Calculated properties

When CoRhSe4 (space group P2/m, no. 10) is calculated with r2SCAN+rVV10 (remark: metallic, and in good metals electrons carry most of the heat), the B/G ratio is 3.01, the longitudinal sound velocity v_L is 3.70 km/s, the transverse sound velocity is 1.77 km/s, the average sound speed v_avg is 1.99 km/s, the Debye temperature is 224 K and the amorphous limit of the lattice thermal conductivity is 0.58 W/m·K.

When AgPdF6 (space group P-1, no. 2) is calculated with r²SCAN, the B/G ratio is 2.41, the longitudinal sound velocity v_L is 3.33 km/s, the transverse sound velocity is 1.72 km/s, the average sound speed v_avg is 1.93 km/s, the Debye temperature is 242 K and the amorphous limit of the lattice thermal conductivity is 0.67 W/m·K.